{"compound": "CoTiF₆", "space_group": "No. 148", "method": "r2SCAN+U shifted to the HSE06 gap", "refractive index n (λ → ∞)": 1.61, "ε∞": 2.60, "refractive index n (λ = 589 nm)": 1.64, "zero-frequency electronic birefringence Δn(0)": 0.005, "Δn at 589 nm": 0.005, "Abbe coefficient": 27}
{"compound": "Y₄RuCl₄", "space_group": "No. 15", "method": "r2SCAN+rVV10 shifted to the HSE06 gap", "refractive index n (λ → ∞)": 3.01, "ε∞": 9.04, "refractive index n (λ = 589 nm)": 3.32, "zero-frequency electronic birefringence Δn(0)": 0.152, "Δn at 589 nm": 1.074, "threshold energy for direct absorption of 1 per micrometer [eV]": 1.29}
{"compound": "Li₅Mn₃Cr₂O₁₀", "space_group": "No. 2", "method": "r2SCAN+U shifted to the HSE06 gap", "refractive index n (λ → ∞)": 2.17, "ε∞": 4.72, "refractive index n (λ = 589 nm)": 2.32, "zero-frequency electronic birefringence Δn(0)": 0.158, "Δn at 589 nm": 0.331, "Abbe coefficient": 7.1}
{"compound": "C₂H₆P₂S₆", "space_group": "No. 14", "method": "r2SCAN+rVV10 shifted to the HSE06 gap", "refractive index n (λ → ∞)": 2.15, "ε∞": 4.60, "refractive index n (λ = 589 nm)": 2.25, "zero-frequency electronic birefringence Δn(0)": 0.224, "Δn at 589 nm": 0.250, "Abbe coefficient": 13}